First-principles data

We ran r²SCAN on a Zn atom (bonded to 4 O; 2.77 Å from the defect) at interstitial H (charge -1; as H on metal; nearest metals Ga at 1.5 Å, Ga at 2.5 Å, Zn at 2.8 Å, Ga at 3.3 Å and Ga at 3.4 Å) in amorphous InGaZnO4 with a low mass density of 5.53 g cm⁻³ (remark: such values missed their lab check; a learned potential made the glass; usually not the lowest form at this charge; includes a lasting rearrangement of the glass) and found that its C_Q (e²qQ/h) of ⁶⁷Zn is -14.4 MHz and its quadrupolar asymmetry parameter η_Q is 0.29.